* cubic Pd [Fm3̄m, No. 225], Heᵢ, competing low-energy geometry, He–Pd coordination number 4, d(He–nearest ideal Pd site) = 1.61 Å: PBEsol on rescaled r²SCAN geometries (remark: not checked against measurements; run without spin, though r2SCAN would give the crystal moments) ZPE-uncorrected site energy measured from the r2SCAN-preferred helium site (6-fold coordinated by palladium) 0.11 eV